DFT results

* Si(OH)₃-NHSiF₃ + HF reaction in water (Si–N bond breaking, silicon nitride cluster model), 3 further explicit waters, etchant at 1 mol/L, an alternative to the lowest path found, associative path: r2SCAN-D4/SMD//B3LYP-D4 (remark: this method missed its lab check; ωB97M-V's Si-N barriers are far below those from measured etch rates) Gibbs free energy of activation ΔG‡ at 25 °C for the greatest climb from the reactants or any previously reached minimum 50.9 kJ/mol